| crystal | system | method | remark | core-level C 1s binding-energy shift (relative to C bonded to 3 H and C in gaseous BuPO3H2) [eV] | initial-state part of the C 1s shift (relative to C bonded to 3 H and C in gaseous BuPO3H2) [eV] | final-state (screening) part of the C 1s shift (relative to C bonded to 3 H and C in gaseous BuPO3H2) [eV] |
|---|---|---|---|---|---|---|
| a-SiO2 (4.1 OH/nm²) | C atom (in a molecule with no bond to the surface; bonded to 3 H and C) of intact adsorbed BuPO3H2, adsorption density 0.69 nm⁻² | r2SCAN ΔSCF on r2SCAN+rVV10 geometries | not checked against measurements; one small patch, and a learned potential made the glass; the surface is metastable, as it has a lower form | -0.85 | -0.09 | -0.76 |